Computed values

According to r²SCAN, F on O's site in a stack of amorphous Al2O3 between Ru(0001) electrodes (N = 10.5×10¹³ cm⁻², a-Al2O3 site coordinated to 3 Al, 4.3 Å from the electrode's outermost plane at interface 1) (remark: one site in one model; another form of the defect shifts it differently; only its sign was checked against measurements) has a ΔSBH for electrons (positive = increase in effective work function) of -1.08 eV.